Computed values

Cs2KVF6 [Fm-3m, No. 225] / r²SCAN+U / specific capacity for lithium down to 1.5 V 0 mAh/g
Li5Mn4O10 [P1, No. 1], metal: Li, role: cathode, start: crystal / r²SCAN+U / specific capacity for lithium down to 1.5 V 194 mAh/g / relative volume change upon reaction with lithium down to 1.5 V 18 %